Computed values

A neutral lithium interstitial defect in ordered ScP<sub>0.5</sub>As<sub>0.5</sub> in R-3m (pure-element reservoirs, 28-atom supercell) was studied in AM05 (remark: doubtful: it includes the strain energy of another functional's geometry), where its formation energy equals 0.47 eV.

Within hybrid DFT (HSE06), a neutral Al vacancy (site 2 of 2) in Hf4Ti2Al3C3 in C2/c (24-atom cell, from the pure elements) (remark: doubtful: it includes the strain energy of another functional's geometry) is found to have a formation energy of 3.00 eV.

Within SevenNet-l3i5 (machine-learned potential), a neutral silver vacancy (site 4 of 5) in Mg<sub>3</sub>Ag<sub>12</sub>Al in P4/mmm (pure-element reservoirs, 32-atom supercell) is found to have a formation energy of 0.77 eV.

Within DFT (PBEsol), a neutral magnesium vacancy (8-fold site) in Mg<sub>3</sub>VRh<sub>4</sub> in P4/mmm (pure-element reservoirs, 32-atom supercell) is found to have a formation energy of 3.40 eV.

A neutral scandium vacancy in Y<sub>2</sub>Sc<sub>2</sub>In<sub>3</sub>N<sub>7</sub> in C2/m (pure-element reservoirs, 42-atom supercell) was studied in DFT (PBEsol) (remark: doubtful), where its formation energy equals 9.59 eV.

A neutral oxygen vacancy (site 1 of 3) in NaMnSi<sub>2</sub>O<sub>6</sub> pyroxene (pure-element reservoirs, 40-atom supercell) was studied in DFT (r2SCAN), where its formation energy equals 5.45 eV.

A neutral As vacancy (next to 3 Al and 1 Ga) in GaAl2As3 in Cmc21 (72-atom cell, from the pure elements) was studied in DFT (LDA) (remark: doubtful: it includes the strain energy of another functional's geometry), where its formation energy equals 3.78 eV.

Within DFT (r2SCAN), neutral antisite manganese on the nickel sublattice in double perovskite Bi<sub>2</sub>MnNiO<sub>6</sub> in P2<sub>1</sub>/c (pure-element reservoirs, 40-atom supercell) is found to have a formation energy of -1.78 eV.

Within GAM, a neutral selenium vacancy (site 1 of 3) in Hf<sub>2</sub>Ta<sub>2</sub>S<sub>5</sub>Se<sub>3</sub> in P3m1 (pure-element reservoirs, 36-atom supercell) (remark: doubtful: it includes the strain energy of another functional's geometry) is found to have a formation energy of 2.24 eV.

A neutral indium vacancy (site 2 of 4) in In<sub>7</sub>AsSb<sub>6</sub> in I-4m2 (pure-element reservoirs, 28-atom supercell) was studied in SG4 (remark: doubtful: it includes the strain energy of another functional's geometry), where its formation energy equals 2.52 eV.

A neutral magnesium vacancy in ordered Ba<sub>2.5</sub>Sr<sub>2.5</sub>Mg in C2/m (pure-element reservoirs, 36-atom supercell) was studied in r2SCAN+D3(BJ), where its formation energy equals 0.65 eV.

A neutral Cd vacancy (next to 4 S) in Cd5S2Se3 in I-4m2 (30-atom cell, from the pure elements) was studied in vdW-DF2 (remark: doubtful: it includes the strain energy of another functional's geometry), where its formation energy equals 3.43 eV.

Within BLYP, a neutral Lu vacancy in Lu2Ge2O7 in C2/m (33-atom cell, from the pure elements) (remark: doubtful: it includes the strain energy of another functional's geometry) is found to have a formation energy of 14.38 eV.

Within BEEF-vdW, a neutral iron vacancy (site 2 of 2) in HfFe<sub>6</sub>Ga<sub>6</sub> in Immm (pure-element reservoirs, 26-atom supercell) (remark: doubtful: it includes the strain energy of another functional's geometry) is found to have a formation energy of 1.60 eV.

A neutral tellurium vacancy (site 5 of 6) in MgCd<sub>2</sub>Te<sub>3</sub> in Cm (pure-element reservoirs, 36-atom supercell) was studied in TM (remark: doubtful: it includes the strain energy of another functional's geometry), where its formation energy equals 2.91 eV.

A neutral C vacancy in La3TlC in Pm-3m (35-atom cell, from the pure elements) was studied in DFT (PBEsol), where its formation energy equals -0.53 eV.

Within DFT (r2SCAN), a neutral hydrogen vacancy in NaCaIrH<sub>6</sub> in F-43m (pure-element reservoirs, 72-atom supercell) is found to have a formation energy of 1.67 eV.

A neutral aluminum vacancy in MnAu<sub>2</sub>Al in P6<sub>3</sub>/mmc (pure-element reservoirs, 32-atom supercell) was studied in DFT (r2SCAN) (remark: doubtful), where its formation energy equals 1.49 eV.

Neutral antisite copper on the zirconium sublattice in ZrCu<sub>4</sub>Zn in F-43m (pure-element reservoirs, 24-atom supercell) was studied in optPBE-vdW, where its formation energy equals 1.48 eV.

Within HSE06+D3(BJ), neutral antisite sulfur on the tellurium sublattice (next to 1 S, 3 Sb and 2 Te) in InSb<sub>3</sub>S<sub>2</sub>Te<sub>4</sub> in P1 (pure-element reservoirs, 30-atom supercell) (remark: doubtful: it includes the strain energy of another functional's geometry) is found to have a formation energy of -0.29 eV.

A neutral iron vacancy in Fe<sub>12</sub>PtPd<sub>3</sub> in Im-3m (pure-element reservoirs, 32-atom supercell) was studied in DFT (PBEsol), where its formation energy equals 1.61 eV.

Within DFT (PBEsol), neutral antisite cadmium on the tellurium sublattice in Cd<sub>4</sub>S<sub>2</sub>SeTe in Amm2 (pure-element reservoirs, 32-atom supercell) is found to have a formation energy of 2.71 eV.

A neutral arsenic interstitial in In<sub>3</sub>PAs<sub>2</sub> in P-3m1 (pure-element reservoirs, 24-atom supercell) was studied in PET-OMat-S (machine-learned potential) (remark: doubtful: a label or description may not fit the structure that was computed), where its formation energy equals 1.00 eV.

A neutral selenium vacancy (site 1 of 2) in InBiSe<sub>2</sub> in R3m (pure-element reservoirs, 28-atom supercell) was studied in MACE-MPA-0 (machine-learned potential), where its formation energy equals 1.73 eV.

A neutral antimony vacancy (3-fold site) in a sheet of ScBiSb<sub>2</sub>Se<sub>6</sub> (pure-element reservoirs, 20-atom supercell) was studied in hybrid DFT (HSE06) (remark: doubtful: it includes the strain energy of another functional's geometry), where its formation energy equals 2.71 eV.

A neutral oxygen interstitial defect in NbPd<sub>14</sub>Al in P4/mmm (pure-element reservoirs, 32-atom supercell) was studied in DFT (PBEsol), where its formation energy equals -0.09 eV.

Within r2SCAN+SOC, a neutral helium interstitial defect in LaAgCuZn<sub>3</sub> in P-6m2 (pure-element reservoirs, 36-atom supercell) (remark: doubtful: it includes the strain energy of another functional's geometry) is found to have a formation energy of 1.17 eV.

A neutral sulfur vacancy (site 1 of 3) in Ba<sub>2</sub>SiS<sub>4</sub> in P2<sub>1</sub>/m (pure-element reservoirs, 28-atom supercell) was studied in vdW-DF-C09 (remark: doubtful: it includes the strain energy of another functional's geometry), where its formation energy equals 3.33 eV.

A neutral niobium interstitial in YNb<sub>2</sub>Ru<sub>3</sub> in P4/mmm (pure-element reservoirs, 24-atom supercell) was studied in hybrid DFT (HSE06) (remark: doubtful: it includes the strain energy of another functional's geometry), where its formation energy equals 5.41 eV.

A neutral gold vacancy (site 2 of 5) in Sr<sub>2</sub>Au<sub>7</sub>Zn in P-4m2 (pure-element reservoirs, 30-atom supercell) was studied in DFT (PBEsol), where its formation energy equals 0.84 eV.

Within DFT (LDA), a neutral indium vacancy in MgIr<sub>2</sub>In in Fm-3m (pure-element reservoirs, 32-atom supercell) (remark: doubtful: it includes the strain energy of another functional's geometry) is found to have a formation energy of 4.72 eV.

A neutral C interstitial in IrRh in R-3m (32-atom cell, Rh-rich) was studied in PET-MAD-S 1.6 (machine-learned potential), where its formation energy equals 1.67 eV.